DFT results

Calculations on ordered Ga0.5Al0.5N [P3m1, trigonal] (P3m1-ordered, unlike-pair fraction 33%) with PET-OMAD-S+D3(BJ) (machine-learned potential) yield a formation energy of -1.1 eV/atom.

With DFT-LDA, we obtain for TiReFeIr [P4mm, tetragonal] a formation energy of -0.1 eV/atom.

With PBE+D3(BJ), we obtain for Cd2BiPTe6 [P31m] a formation energy of 0.0 eV/atom.

Calculations on CdPbSe2 [P4/mmm, tetragonal] with PW91 yield a formation energy of -0.5 eV/atom.

With MACE-MPA-0 (machine-learned potential), we obtain for In2GaAs3 [C2221, orthorhombic] a formation energy of -0.3 eV/atom.

With r2SCAN+rVV10, we obtain for HfWCoSi2 [I-4m2, tetragonal] (remark: doubtful: it includes the strain energy of another functional's geometry) a formation energy of -0.3 eV/atom.

Calculations on Ca2InGe [Fmmm] with SevenNet-l3i5 (machine-learned potential) yield a formation energy of -0.5 eV/atom.

Calculations on Nb2Al2CN3 [Cmmm, orthorhombic] with PET-MAD-S 1.6 (machine-learned potential) yield a formation energy of -0.9 eV/atom.

Calculations on half-Heusler HfCoBi [F-43m, cubic] with GGA-PBEsol yield a formation energy of -0.4 eV/atom.

With GGA-PBE, we obtain for Al5P4As [Imm2] a formation energy of -0.6 eV/atom.

Calculations on Pd12Sn3Sb [Pmm2, orthorhombic] with GGA-PBEsol yield a formation energy of -0.5 eV/atom.

Calculations on GaAlS3 [C2/m] with PET-MAD-S 1.6 (machine-learned potential) yield a formation energy of -1.0 eV/atom.

Calculations on LaBiAl2O6 [Fm-3m] with GGA-PBE (remark: doubtful: it includes the strain energy of another functional's geometry) yield a formation energy of -2.6 eV/atom.

With PET-OMAD-S (machine-learned potential), we obtain for AuInSn [Amm2, orthorhombic] a formation energy of -0.2 eV/atom.

Calculations on TaNb3N4 [C2/m] with GGA-PBEsol yield a formation energy of -1.2 eV/atom.

With LAK, we obtain for Pb2MgMoO6 [Fm-3m] (remark: doubtful: it includes the strain energy of another functional's geometry) a formation energy of -2.1 eV/atom.

With GGA-PBEsol, we obtain for PbCaRu2O6 [I-42m, tetragonal] (remark: doubtful: it includes the strain energy of another functional's geometry) a formation energy of -1.5 eV/atom.

Calculations on HfGeSiO6 [P2] with r²SCAN yield a formation energy of -2.8 eV/atom.

With GGA-PBE, we obtain for ordered Zr0.5Ti0.5O2 [P-4m2, tetragonal] a formation energy of -3.1 eV/atom. In the lab, Zr0.5Ti0.5O2 (Pbcn) shows a formation enthalpy of -3.4964 eV/atom (298 K).

With optB88-vdW, we obtain for a sheet of Nb2W2MoS10 (remark: doubtful: it includes the strain energy of another functional's geometry) a formation energy of -1.0 eV/atom.

Calculations on AgAuS [Cmcm, orthorhombic] with SevenNet-0 (machine-learned potential) yield a formation energy of 0.0 eV/atom.

Calculations on cubic perovskite RbSnI3 with GGA-PBEsol yield a formation energy of -1.0 eV/atom.

Calculations on HfW2ZrSi4 [Pm, monoclinic] with r²SCAN yield a formation energy of -0.4 eV/atom.

Calculations on Sn4AlInN2 [P-6m2, hexagonal] with PET-OMAD-S (machine-learned potential) yield a formation energy of 0.3 eV/atom.